DFT results

optB86b-vdW on r²SCAN geometries gives dissolved Pd in HfC (space group Fm-3m) (rich limits set by the pure elements or spontaneous vacancies, ignoring other compounds) (remark: the same calculation in r2SCAN missed its lab check) an equilibrium activation energy of diffusion by C vacancies, from its most stable site (Hf-rich) of 3.44 eV and an equilibrium activation energy of diffusion by C vacancies, from its most stable site (C-rich) of 5.57 eV.